When Al$_{4}$Co$_{6}$NbTa (space group I4/mmm) (-1.5% biaxial strain in the (001) plane) is calculated with DFT-r2SCAN, the lowest ω$_{opt}$(Γ) (< 0 if imaginary) is 106.7 cm⁻¹.

When Co2FeZn (space group P4/mmm) is calculated with BLYP, the magnetization M is 1.28 Bohr magnetons per atom.

When Ba2Te2SeS (space group P1) is calculated with DFT-r2SCAN, the lowest ω$_{opt}$(Γ) (< 0 if imaginary) is 34.62 cm⁻¹.

We ran MACE-MPA-0+D3(BJ) (machine-learned potential) on WZnO$_{4}$ (space group P2/c) (+1% uniaxial strain along [010]) and found that its lowest ω$_{opt}$(Γ) (< 0 if imaginary) is 99.23 cm⁻¹.